Calculated properties

- wurtzite AlN in P63mc, Y on Al's site next to Zn on Al's site, charge 0, spin 1/2, about Cs symmetry, nucleus: Al with 4 N at 1.85 to 1.91 Å, 3.38 Å from the atom with the most spin, mean of 2 alike: DD-PBE0 on HSE06 geometries (remark: the sign means little, as η is near 1) quadrupole coupling constant CQ(²⁷Al) 3.34 MHz